Q: What does RPBE on rescaled r2SCAN geometries give for the Ag-O pair (Ag on Cu's site and interstitial O) in Cu (Fm-3m) (108-site supercell) (remark: not checked against measurements; only an order of magnitude, with no vibrational entropy)?
A: The log10 of the equilibrium pairing constant (the pairs' concentration over the product of the lone atoms', all per host atom, in dilute solution at 100 °C) is 2.4 and the log10 of the equilibrium pairing constant (the pairs' concentration over the product of the lone atoms', all per host atom, in dilute solution at 400 °C) is 1.9.